Si(100)-(2×1), with one Cl on each dimer atom, C atom (bonded to 3 H and C) of intact adsorbed BuNH2, coverage 0.85 per nm² / PBEsol ΔSCF on r²SCAN+rVV10 geometries (remark: not checked against measurements) / core-level C 1s binding-energy shift (relative to C bonded to 3 H and C in gaseous BuNH2) -0.20 eV